[r2SCAN on r2SCAN+rVV10 geometries] hydroxylated monoclinic HfO2(-111), with 2.3 terminal OH and 2.3 bridging OH per nm², surface Hf atom (bonded to 6 O, and to O of the adsorbate; 1.5 Å below the adsorbate-free surface's top heavy atom) beside the adsorbed product of the step O-HfBr3* + H2O → O-HfBr2(OH)* + HBr (earlier: HfBr4 binds at O-H and loses Br as HBr), coverage 0.76 per nm² (remark: the product may have lower forms): initial-state Bader charge of Hf (no core hole) = 2.66 e, Hf Bader charge (core-hole state, incl. hole charge) = 2.79 e